DFT (LDA) run on Cd2Nb (Fddd), at the lattice parameters of Mg2Nb finished: density of states within about 0.4 eV of the Fermi energy = 0.701 states/eV per atom
DFT (LDA) run on BaCo2AsPO8 (R3), -1% (0001) biaxial strain (remark: doubtful) finished: density of states within about 0.4 eV of the Fermi energy = 0.321 states/eV per atom, spin polarisation near the Fermi level = -99.07 %
DFT-PBE run on RuTa2NbO8 (Cmmm) finished: density of states within about 0.4 eV of the Fermi energy = 0.284 states/eV per atom
DFT-PBEsol run on BaH2Cu3V2O10 (C2/m), -1% biaxial strain in the (010) plane finished: density of states within about 0.4 eV of the Fermi energy = 0.371 states/eV per atom, E(ε) − E(0) = 1.168 meV/atom, mean in-plane stress σ∥ (positive = tensile) = -1.530 GPa
DFT-PBEsol run on TiTaNb5N7 (I4mm), +1.2% shear strain between [001] and [100] finished: density of states within about 0.4 eV of the Fermi energy = 0.445 states/eV per atom
vdW-DF-cx run on CrTaTe4 (P2/m), no spin finished: density of states within about 0.4 eV of the Fermi energy = 0.817 states/eV per atom
DFT-PBEsol run on NiAg11Sn3Sb (Pm) finished: density of states within about 0.4 eV of the Fermi energy = 0.306 states/eV per atom
DFT-PBE run on Pb6C5Ge (Pmm2) finished: density of states within about 0.4 eV of the Fermi energy = 0.103 states/eV per atom
DFT-r2SCAN run on InAl5N5P (P3m1) finished: density of states within about 0.4 eV of the Fermi energy = 0.085 states/eV per atom
DFT-PBE run on La5In3 (P63/mcm) (remark: doubtful: it relaxed to a cell whose proportions differ from the given one's by over 8%) finished: density of states within about 0.4 eV of the Fermi energy = 1.532 states/eV per atom
DFT-PBEsol run on Pt7PdGeSi7 (Pm), +1% (001) biaxial strain finished: density of states within about 0.4 eV of the Fermi energy = 0.249 states/eV per atom, E(ε) − E(0) = 2.575 meV/atom, mean in-plane stress σ∥ (positive = tensile) = 2.614 GPa
DFT-PBE run on Sn (Imma) finished: density of states within about 0.4 eV of the Fermi energy = 0.515 states/eV per atom